Calculated properties

B₂HfNi₅O₁₀ in Pnma; r2SCAN+U; K0: 179 GPa